Calculated properties

r²SCAN run on monoclinic gadolinium pyrosilicate (Gd2Si2O7) (P2_1/c, No. 14) finished: Λ50 at 300 K (phonon BTE, r2SCAN) = 21.7 nm, four-phonon contribution to the total scattering rate of heat-carrying phonons at 300 K (BTE, r2SCAN) = 6.7 %
r²SCAN run on orthorhombic ScGd3O6 (Cmc2_1, No. 36) finished: Λ50 at 300 K (phonon BTE, r2SCAN) = 55.0 nm, four-phonon contribution to the total scattering rate of heat-carrying phonons at 300 K (BTE, r2SCAN) = 7.0 %, r2SCAN lattice thermal conductivity to linear CTE ratio κL/α at 300 K = 0.45 MW/m
r2SCAN+rVV10 run on AlSi4C4N (Pmc21) finished: Λ50 at 300 K (phonon BTE, r2SCAN) = 515.2 nm, direction-averaged phonon thermal conductivity of the isotopically pure crystal at 300 K from the Boltzmann transport equation with r2SCAN = 301.48 W/(m·K), four-phonon contribution to the total scattering rate of heat-carrying phonons at 300 K (BTE, r2SCAN) = 1.4 %
r2SCAN+rVV10 run on Mg8CuAg7Sb8 (F-43m) finished: Λ50 at 300 K (phonon BTE, r2SCAN) = 29.0 nm, four-phonon contribution to the total scattering rate of heat-carrying phonons at 300 K (BTE, r2SCAN) = 18.3 %
r²SCAN run on Li2MgCrRe2B6P12 (P31m) finished: Λ50 at 300 K (phonon BTE, r2SCAN) = 41.5 nm, four-phonon contribution to the total scattering rate of heat-carrying phonons at 300 K (BTE, r2SCAN) = 9.2 %
r2SCAN+rVV10 run on Au2SbAsTe2 (P1) finished: Λ50 at 300 K (phonon BTE, r2SCAN) = 37.6 nm, four-phonon contribution to the total scattering rate of heat-carrying phonons at 300 K (BTE, r2SCAN) = 13.0 %
r2SCAN+rVV10 run on monoclinic Hg2As3P (Cm, No. 8) finished: Λ50 at 300 K (phonon BTE, r2SCAN) = 35.7 nm, four-phonon contribution to the total scattering rate of heat-carrying phonons at 300 K (BTE, r2SCAN) = 18.0 %
r²SCAN run on orthorhombic Rh3LaO6 (Cmmm, No. 65) finished: Λ50 at 300 K (phonon BTE, r2SCAN) = 119.9 nm, four-phonon contribution to the total scattering rate of heat-carrying phonons at 300 K (BTE, r2SCAN) = 12.0 %
r²SCAN run on rhombohedral IrHo6O12 (R-3, No. 148) finished: Λ50 at 300 K (phonon BTE, r2SCAN) = 48.9 nm, four-phonon contribution to the total scattering rate of heat-carrying phonons at 300 K (BTE, r2SCAN) = 7.8 %
r²SCAN run on tetragonal IrSc2O6 (P4_2/mnm, No. 136) finished: Λ50 at 300 K (phonon BTE, r2SCAN) = 65.3 nm, four-phonon contribution to the total scattering rate of heat-carrying phonons at 300 K (BTE, r2SCAN) = 4.3 %
r²SCAN run on orthorhombic AlMg14CuO16 (Pmmm, No. 47) finished: Λ50 at 300 K (phonon BTE, r2SCAN) = 23.4 nm, direction-averaged phonon thermal conductivity of the isotopically pure crystal at 300 K from the Boltzmann transport equation with r2SCAN = 9.66 W/(m·K), four-phonon contribution to the total scattering rate of heat-carrying phonons at 300 K (BTE, r2SCAN) = 17.5 %, r2SCAN isotope effect P = (κ_pure − κ_nat)/κ_nat on the lattice thermal conductivity at 300 K = 3.6 %
r²SCAN run on orthorhombic Fe3Sr2O3Se2 (Pbam, No. 55) finished: Λ50 at 300 K (phonon BTE, r2SCAN) = 8.7 nm, four-phonon contribution to the total scattering rate of heat-carrying phonons at 300 K (BTE, r2SCAN) = 16.7 %
r²SCAN run on hexagonal Sc2Zn4AgNaO8 (P6_3/mmc, No. 194) finished: Λ50 at 300 K (phonon BTE, r2SCAN) = 28.2 nm, direction-averaged phonon thermal conductivity of the isotopically pure crystal at 300 K from the Boltzmann transport equation with r2SCAN = 11.84 W/(m·K), four-phonon contribution to the total scattering rate of heat-carrying phonons at 300 K (BTE, r2SCAN) = 8.2 %
r²SCAN run on tetragonal TaHgO3 (P-4c2, No. 116) finished: Λ50 at 300 K (phonon BTE, r2SCAN) = 6.5 nm, four-phonon contribution to the total scattering rate of heat-carrying phonons at 300 K (BTE, r2SCAN) = 8.1 %
r²SCAN run on Ba3Ru2O10 (Cm) finished: Λ50 at 300 K (phonon BTE, r2SCAN) = 16.5 nm, four-phonon contribution to the total scattering rate of heat-carrying phonons at 300 K (BTE, r2SCAN) = 17.6 %
r²SCAN run on orthorhombic Y3Gd5O12 (I2_12_12_1, No. 24) finished: Λ50 at 300 K (phonon BTE, r2SCAN) = 141.9 nm, four-phonon contribution to the total scattering rate of heat-carrying phonons at 300 K (BTE, r2SCAN) = 2.1 %
r²SCAN run on tetragonal magnesium cobaltite (MgCo2O4) (P4_122, No. 91) finished: Λ50 at 300 K (phonon BTE, r2SCAN) = 151.4 nm, four-phonon contribution to the total scattering rate of heat-carrying phonons at 300 K (BTE, r2SCAN) = 3.5 %, r2SCAN lattice thermal conductivity to linear CTE ratio κL/α at 300 K = 5.19 MW/m
r²SCAN run on orthorhombic WYB4 (Pbam, No. 55) finished: Λ50 at 300 K (phonon BTE, r2SCAN) = 252.9 nm, four-phonon contribution to the total scattering rate of heat-carrying phonons at 300 K (BTE, r2SCAN) = 1.5 %
r²SCAN run on orthorhombic MnGeO4 (Pmn2_1, No. 31) finished: Λ50 at 300 K (phonon BTE, r2SCAN) = 74.4 nm, four-phonon contribution to the total scattering rate of heat-carrying phonons at 300 K (BTE, r2SCAN) = 2.9 %, r2SCAN lattice thermal conductivity to linear CTE ratio κL/α at 300 K = 7.36 MW/m